Task: estimate the MACE-MPA-0 (machine-learned potential) result for Pt2Ni2GeSi3 (Pm, #6).
Answer: bulk modulus 159 GPa